DFT (r2SCAN) gives the (010) facet of CsSeH (cesium hydrogen selenide) in Cmc21 a semilocal electron affinity of 1.01 eV and a semilocal ionisation energy of 4.32 eV.
DFT (r2SCAN) predicts that Zr5ZnPb3 in P63/mcm has a mean energy of a set of vacancies of 1.88 eV.
r2SCAN+rVV10 gives strontium tantalum oxide (Sr2TaO4) in I4/mmm a net moment of 0.00 μB/atom.
hybrid DFT (HSE06) gives Rb4NaVWO4F8 in Cm a theoretical band gap of 4.91 eV.
r2SCANh predicts that WSi2N4 in P63/mmc has a volume of 10.4 Å³/atom.
DFT (r2SCAN) predicts that KLaBiScO6 in Pc has a volume of 13.9 Å³/atom.
DFT (r2SCAN) gives NaY3Sc4Si3Te in P4/nmm an elongation of the equilibrium shape of 1, a flatness of the equilibrium shape of 4.61, a share of the equilibrium shape on its main form of face of 71 %, a mean surface energy of the equilibrium shape of 0.47 J/m², a formation energy of a 5 nm particle of -0.643 eV per atom and a sphericity of the equilibrium shape of 0.64.
DFT (r2SCAN) predicts that a (100)-oriented intermetallic PdGaSn surface in F-43m has a surface energy of 0.94 J/m2.
r2SCAN+U predicts that GaVO4 (gallium vanadate) in Cmcm has a shear modulus of 63 GPa and a Young's modulus of 160 GPa.
derived from a search for surface states (r2SCAN) gives MgCdZn2Be4Te8 in P1 (remark: may differ on a face or cut of like energy) a share of the crystal's semilocal gap that the face keeps of 98 %.
DFT (r2SCAN) predicts that cobalt gallium antimonide (Co9Ga8Sb2) in I4/mmm (remark: the magnetic order is undecided) has a net moment of 0.06 μB/atom.
r2SCAN+rVV10 gives BaTeSe in Cc a volume of 36.8 Å³/atom.
hybrid DFT (HSE06) predicts that AlWO3(OH)3 in P63 has a theoretical least direct gap of 5.38 eV.
DFT (r2SCAN) predicts that CsBa7Ir12O36(O2) in P1 has a volume of 14.7 Å³/atom.
DFT (r2SCAN) predicts that cerium cobalt phosphide (CeCo2P2) in I4/mmm has a net moment of 0.00 μB/atom.
DFT-PBEsol predicts that the (20-21) facet of calcium nickel boride (CaNi3B2) in P6/mmm (no spin) has a surface energy of 1.77 J/m2.
DFT (r2SCAN) predicts that intermetallic Ni2In2Sn in P3m1 has an energy of formation of -0.17 eV/atom.
DFT (r2SCAN) gives CaCoPt4AuSn in P4/mmm a bulk modulus of 150 GPa.
a learned potential, on slabs that it relaxed and DFT didn't gives FeGa3O6 in Ia-3 a mean surface energy of the equilibrium shape, from slabs that a learned potential relaxed and DFT didn't of 1.07 J/m², a share of the equilibrium shape on its main form of face, from slabs that a learned potential relaxed and DFT didn't of 99 %, a flatness of the equilibrium shape, from slabs that a learned potential relaxed and DFT didn't of 1, an elongation of the equilibrium shape, from slabs that a learned potential relaxed and DFT didn't of 1 and a sphericity of the equilibrium shape, from slabs that a learned potential relaxed and DFT didn't of 0.85.
DFT (r2SCAN) predicts that a (201)-oriented intermetallic Nb10ZnAl4 surface in P42/mnm has a surface energy of 2.50 J/m2.
DFT (r2SCAN) gives a (151)-oriented intermetallic Sc2Ir3Ga surface in Cmmm a work function of 4.17 eV.
a search for surface states (r2SCAN+rVV10) predicts that cadmium beryllium telluride (Cd2BeTe3) in Cmc21 (face: (1 0 0)) has a theoretical part of the gap that surface states fill of 0.00 eV, a theoretical reach of filled surface states into the gap of 0.00 eV and a theoretical reach of empty surface states into the gap of 0.00 eV.
DFT (r2SCAN) gives Ta3InC2S2 in R-3m a density of 9.91 g/cm³, an energy above competing phases of 13 meV/atom, a cohesive energy of 6.73 eV/atom and a states at Fermi level of 0.28 per eV per atom.
hybrid DFT (HSE06) gives K4Zn3H2F8 in I4/mmm a theoretical least direct gap of 6.27 eV.